When Zn2SnGeN4 [Pc] is calculated with r²SCANh, the volume per atom is 12.3 Å3/atom. We ran r²SCANh on ZnI3 [C2] and found that its computed energy band gap is 2.75 eV.